Rh2Sb [Pnma], (100) surface, 5.7 Å film by PBEsol+DMFT -> maximum long-time d-shell magnetic moment in the paramagnetic phase 0.143 μ_B, instantaneous d-shell moment (maximum over sites) 1.249 μ_B, QP mass enhancement 1.211
Pt2Co2SiGe [P4mm], Ni substituting for Co, 25% Ni by PBEsol+DMFT -> maximum long-time d-shell magnetic moment in the paramagnetic phase 0.264 μ_B, instantaneous d-shell moment (maximum over sites) 1.371 μ_B
bismuth manganite(100) [#62], 5.6-Å-thick slab by PBEsol+DMFT -> maximum long-time d-shell magnetic moment in the paramagnetic phase 3.891 μ_B, instantaneous d-shell moment (maximum over sites) 3.975 μ_B
CaRu$_4$Ge$_6$ [#121] by PBEsol+DMFT -> maximum long-time d-shell magnetic moment in the paramagnetic phase 0.073 μ_B, instantaneous d-shell moment (maximum over sites) 1.447 μ_B, QP mass enhancement 1.106
Fe$_2$Ni$_7$ [#162] by PBEsol+DMFT -> maximum long-time d-shell magnetic moment in the paramagnetic phase 2.243 μ_B, instantaneous d-shell moment (maximum over sites) 2.584 μ_B
Sr$_3$Fe$_2$SnO$_9$ [#147], neutral iron vacancy ($\mathrm{V_{Fe}}$), 45-atom simulation cell by PBEsol+DMFT -> maximum long-time d-shell magnetic moment in the paramagnetic phase 3.262 μ_B, instantaneous d-shell moment (maximum over sites) 3.483 μ_B
Fe$_2$Co$_3$ [#139], neutral iron vacancy ($\mathrm{V_{Fe}}$), 25-atom simulation cell by PBEsol+DMFT -> maximum long-time d-shell magnetic moment in the paramagnetic phase 2.322 μ_B, instantaneous d-shell moment (maximum over sites) 2.628 μ_B
full-Heusler Co$_2$FeAl, lithium on the iron site ($\mathrm{Li_{Fe}}$), 1 out of 8 by PBEsol+DMFT -> maximum long-time d-shell magnetic moment in the paramagnetic phase 2.548 μ_B, instantaneous d-shell moment (maximum over sites) 2.766 μ_B
InNiO$_3$(11-20) [#161], 7.8-Å-thick slab by PBEsol+DMFT -> maximum long-time d-shell magnetic moment in the paramagnetic phase 1.113 μ_B, instantaneous d-shell moment (maximum over sites) 1.490 μ_B, QP mass enhancement 4.788
BaNb$_7$O$_9$ [#123], silver on the niobium site ($\mathrm{Ag_{Nb}}$) (site 3 of 3), with 14.3% silver by PBEsol+DMFT -> maximum long-time d-shell magnetic moment in the paramagnetic phase 0.160 μ_B, instantaneous d-shell moment (maximum over sites) 1.581 μ_B
Rh$_4$NiAuGa$_2$ [#123] by PBEsol+DMFT -> maximum long-time d-shell magnetic moment in the paramagnetic phase 0.378 μ_B, instantaneous d-shell moment (maximum over sites) 1.208 μ_B
PdCrO$_4$ [#109] by PBEsol+DMFT -> maximum long-time d-shell magnetic moment in the paramagnetic phase 1.925 μ_B, instantaneous d-shell moment (maximum over sites) 2.357 μ_B
inverse Heusler Mn$_2$CoSb(110), 8.3-Å-thick slab by PBEsol+DMFT -> maximum long-time d-shell magnetic moment in the paramagnetic phase 3.697 μ_B, instantaneous d-shell moment (maximum over sites) 3.812 μ_B
MnSe$_2$O$_5$ [#15], neutral manganese vacancy ($\mathrm{V_{Mn}}$), 32-atom simulation cell by PBEsol+DMFT -> maximum long-time d-shell magnetic moment in the paramagnetic phase 4.847 μ_B, instantaneous d-shell moment (maximum over sites) 4.862 μ_B
VTaCSi [#164], boron on the carbon site ($\mathrm{B_{C}}$) (next to 6 V), 1 out of 8 by PBEsol+DMFT -> maximum long-time d-shell magnetic moment in the paramagnetic phase 0.108 μ_B, instantaneous d-shell moment (maximum over sites) 1.767 μ_B
In$_2$CuMnS$_4$ [#121], zinc on the indium site ($\mathrm{Zn_{In}}$), 1 out of 8 by PBEsol+DMFT -> maximum long-time d-shell magnetic moment in the paramagnetic phase 4.372 μ_B, instantaneous d-shell moment (maximum over sites) 4.424 μ_B
Na$_2$Cu$_2$CrTe$_4$(010) [#12], 5.9-Å-thick slab by PBEsol+DMFT -> maximum long-time d-shell magnetic moment in the paramagnetic phase 4.145 μ_B, instantaneous d-shell moment (maximum over sites) 4.259 μ_B
Nb$_2$Co$_{12}$P$_7$ [#174] by PBEsol+DMFT -> maximum long-time d-shell magnetic moment in the paramagnetic phase 0.382 μ_B, instantaneous d-shell moment (maximum over sites) 1.739 μ_B
iron trigallide [#136] by PBEsol+DMFT -> maximum long-time d-shell magnetic moment in the paramagnetic phase 0.042 μ_B, instantaneous d-shell moment (maximum over sites) 1.638 μ_B
IrNi$_5$(10-10) [#189], 7.5-Å-thick slab by PBEsol+DMFT -> maximum long-time d-shell magnetic moment in the paramagnetic phase 0.558 μ_B, instantaneous d-shell moment (maximum over sites) 1.064 μ_B, QP mass enhancement 2.184
Co$_2$ZnAl$_3$(110) [#123], 4.0-Å-thick slab by PBEsol+DMFT -> maximum long-time d-shell magnetic moment in the paramagnetic phase 0.533 μ_B, instantaneous d-shell moment (maximum over sites) 1.416 μ_B, QP mass enhancement 1.923
Pd$_2$Ni$_3$GeSi$_3$(010) [#38], 16.1-Å-thick slab by PBEsol+DMFT -> maximum long-time d-shell magnetic moment in the paramagnetic phase 0.066 μ_B, instantaneous d-shell moment (maximum over sites) 0.975 μ_B, QP mass enhancement 1.139
Co$_2$Zn$_2$Ga(100) [#127], 11.8-Å-thick slab by PBEsol+DMFT -> maximum long-time d-shell magnetic moment in the paramagnetic phase 0.874 μ_B, instantaneous d-shell moment (maximum over sites) 1.499 μ_B, QP mass enhancement 2.239
V$_2$Al$_3$ [#12], germanium on the aluminum site ($\mathrm{Ge_{Al}}$) (14-fold site), with 11.1% germanium by PBEsol+DMFT -> maximum long-time d-shell magnetic moment in the paramagnetic phase 0.181 μ_B, instantaneous d-shell moment (maximum over sites) 1.896 μ_B